DFT results

With PET-OMat-S (machine-learned potential), we obtain for Sr2CoPt3Si4 [P-4m2] a shear modulus (Hill average) of 42.65 GPa, a Young's modulus (Hill average) of 113.1 GPa, an elastic constant C11 of 162.2 GPa, an elastic constant C12 of 67.30 GPa, an elastic constant C13 of 92.49 GPa and an elastic constant C33 of 149.0 GPa.

Calculations on Zn2In2N2SO [Pm] with SevenNet-l3i5 (machine-learned potential) yield a shear modulus (Hill average) of 32.84 GPa, a Young's modulus (Hill average) of 88.51 GPa, a Poisson's ratio (Hill average) of 0.347, a longitudinal speed of sound in a polycrystal of 5.021 km/s, a transverse speed of sound in a polycrystal of 2.427 km/s and an elastic Debye temperature of 320.7 K.

Calculations on double perovskite Ba2MnMoO6 with PBEsol (remark: doubtful) yield a shear modulus (Hill average) of 59.81 GPa, a Young's modulus (Hill average) of 151.9 GPa, an elastic constant C11 of 148.9 GPa, an elastic constant C12 of 90.58 GPa, an elastic constant C44 of 96.40 GPa and a Poisson's ratio (Hill average) of 0.270.

Calculations on InGa4PSb4 [I-4] with PBEsol yield a shear modulus (Hill average) of 31.44 GPa, a Young's modulus (Hill average) of 79.10 GPa, an elastic constant C11 of 89.97 GPa, an elastic constant C12 of 33.33 GPa and an elastic constant C13 of 39.55 GPa.

Calculations on ordered Cr3Sn0.5Si0.5 [P-3] with PET-OMat-S (machine-learned potential) yield a shear modulus (Hill average) of 107.7 GPa, a Young's modulus (Hill average) of 273.6 GPa, a highest zone-centre vibration of the computed cell of 395.1 cm⁻¹, an energy relative to the Pm-3 order of -18.90 meV/atom, a Poisson's ratio (Hill average) of 0.271 and a longitudinal speed of sound in a polycrystal of 6.733 km/s.

With PET-OMat-S (machine-learned potential), we obtain for ZnMg5Se4Te2 [P3m1] a shear modulus (Hill average) of 14.48 GPa, a Young's modulus (Hill average) of 38.84 GPa, an elastic constant C11 of 60.84 GPa, an elastic constant C12 of 32.57 GPa, an elastic constant C13 of 27.59 GPa and an elastic constant C33 of 70.39 GPa.

Calculations on Nb2Mo3Ru3 [Cmmm] with PET-OMat-S (machine-learned potential) yield a shear modulus (Hill average) of 61.19 GPa, a Young's modulus (Hill average) of 169.0 GPa, a Poisson's ratio (Hill average) of 0.381, a longitudinal speed of sound in a polycrystal of 5.577 km/s, a transverse speed of sound in a polycrystal of 2.442 km/s and an elastic Debye temperature of 327.7 K.

With SevenNet-0 (machine-learned potential), we obtain for neptunium phosphide (NpP) [P-6m2] a shear modulus (Hill average) of 33.81 GPa, a Young's modulus (Hill average) of 88.85 GPa, an energy relative to the rocksalt structure of 195.6 meV/atom, a Poisson's ratio (Hill average) of 0.314, a longitudinal speed of sound in a polycrystal of 3.553 km/s and a transverse speed of sound in a polycrystal of 1.850 km/s.

Calculations on ordered Sr0.75Ca0.25O [Pm-3m] with rigid-ion Morse (force field) yield a shear modulus (Hill average) of 45.56 GPa, a Young's modulus (Hill average) of 115.5 GPa, an elastic constant C11 of 186.3 GPa, an elastic constant C12 of 31.48 GPa, an elastic constant C44 of 31.47 GPa and a Poisson's ratio (Hill average) of 0.268.

With SevenNet-l3i5 (machine-learned potential), we obtain for Fe2Ag3Ge [P6_3/mmc] a shear modulus (Hill average) of 15.15 GPa, a Young's modulus (Hill average) of 42.38 GPa, an elastic constant C11 of 81.26 GPa, an elastic constant C12 of 67.99 GPa, an elastic constant C13 of 49.20 GPa and an elastic constant C33 of 138.5 GPa.

Calculations on HgTeSe2 [C2/m] with r2SCAN+D3(BJ) yield a shear modulus (Hill average) of 17.26 GPa, a Young's modulus (Hill average) of 44.06 GPa and a Poisson's ratio (Hill average) of 0.277.

With PBEsol, we obtain for CaLiBi [P63/mmc] a shear modulus (Hill average) of 28.08 GPa, a Young's modulus (Hill average) of 66.43 GPa, an elastic constant C11 of 83.56 GPa, an elastic constant C12 of 17.50 GPa, an elastic constant C13 of 20.02 GPa and an elastic constant C33 of 44.29 GPa.

Calculations on calcium tetraborate (CaB4O7) [Cmcm] with SevenNet-0 (machine-learned potential) yield a shear modulus (Hill average) of 95.72 GPa, a Young's modulus (Hill average) of 243.5 GPa, a Poisson's ratio (Hill average) of 0.272, a longitudinal speed of sound in a polycrystal of 9.784 km/s, a transverse speed of sound in a polycrystal of 5.475 km/s and an elastic Debye temperature of 890.3 K.

Calculations on RuGa2Al6 [P-62m] with MACE-MPA-0 (machine-learned potential) yield a shear modulus (Hill average) of 26.98 GPa, a Young's modulus (Hill average) of 73.77 GPa, an elastic constant C11 of 144.6 GPa, an elastic constant C12 of 88.25 GPa, an elastic constant C13 of 73.30 GPa and an elastic constant C33 of 100.0 GPa.

With EAM (force field), we obtain for WAu4 [R-3m] a shear modulus (Hill average) of 30.71 GPa, a Young's modulus (Hill average) of 86.79 GPa, an elastic constant C11 of 230.7 GPa, an elastic constant C12 of 150.2 GPa, an elastic constant C13 of 129.2 GPa and an elastic constant C33 of 222.2 GPa.

With PET-OMat-S (machine-learned potential), we obtain for MgLa2FeO6 [C2/m] a shear modulus (Hill average) of 62.01 GPa, a Young's modulus (Hill average) of 157.7 GPa, a Poisson's ratio (Hill average) of 0.272, a longitudinal speed of sound in a polycrystal of 5.686 km/s, a transverse speed of sound in a polycrystal of 3.184 km/s and an elastic Debye temperature of 456.8 K.